Ba<sub>5</sub>Bi<sub>2</sub>O<sub>2</sub> [P4/mmm, No. 123]
functional: GW (G0W0 from r2SCAN)
theoretical E<sub>g</sub>: 1.07 eV